DFT results

isolated neutral Co–Sn atom pair, lowest-energy spin-unrestricted solution found | scalar-relativistic CCSD(T) (remark: unlike r2SCAN's) | net number of unpaired spins (0.7 Å apart) 1
free lanthanum atom, unrestricted Kohn–Sham, lowest solution located | scalar-relativistic ωB97M-V | net number of unpaired spins 1
isolated neutral Cd–Ta atom pair, lowest-energy spin-unrestricted solution found | scalar-relativistic CCSD(T) (remark: unlike r2SCAN's) | net number of unpaired spins (2.2 Å apart) 3 | net number of unpaired spins (2.4 Å apart) 3 | net number of unpaired spins (2.6 Å apart) 3 | net number of unpaired spins (2.8 Å apart) 3
an isolated pair of neutral Sn atoms, lowest electronic state found, spin-unrestricted | scalar-relativistic r2SCAN | net number of unpaired spins (0.35 Å apart) 0.00 | net number of unpaired spins (0.4 Å apart) 0.00 | net number of unpaired spins (0.45 Å apart) 0.00 | net number of unpaired spins (0.5 Å apart) 2 | net number of unpaired spins (0.6 Å apart) 2 | net number of unpaired spins (0.7 Å apart) 2